Simulation summary

a single Fe adatom on Pt(100) by r²SCAN+rVV10 -> shortest adatom–Pt bond length at the saddle point of the hop with the lowest activation energy 2.30 Å, hTS of the easiest hop (zero at the clean surface's outermost atom) 1.76 Å, q_Bader at the saddle point of the easiest hop 0.80 e, absolute Hirshfeld spin moment of the adatom at the saddle point of the easiest hop 3.78 Bohr magnetons